First-principles data

Calculations on interstitial hydrogen near the interface between GeO2 and Ge(001) (2.5 Å deep in the Ge from interface 2, bonds to 1 O at charge +1 vs. 1 Ge at charge -1) with HSE06 (remark: one site in one model; this method missed its lab check) yield an isotropic Ge-73 hyperfine coupling constant of the atom with the largest spin density, charge state 0 of -226.6 MHz. With HSE06, we obtain for a Ge vacancy near the interface of SiO2 on Ge(001) (2.0 Å into the Ge from interface 1, at a site bonded to 4 Ge) (remark: one site in one model; this method missed its lab check) an isotropic Ge-73 hyperfine coupling constant of the atom with the largest spin density, charge state -1 of -155.3 MHz. With HSE06, we obtain for a Ge dangling bond (backed by two Si and one Ge) with added OH near the interface of SiO2 on relaxed Si0.5Ge0.5(001) (at a depth of 0.9 Å in the Si0.5Ge0.5 from interface 1) (remark: one site in one model; the passivant also bonds to other atoms; its rebonding leaves an atom further out short of a bond; this method missed its lab check) an isotropic Ge-73 hyperfine coupling constant of the atom with the largest spin density, charge state +1 of -92.8 MHz.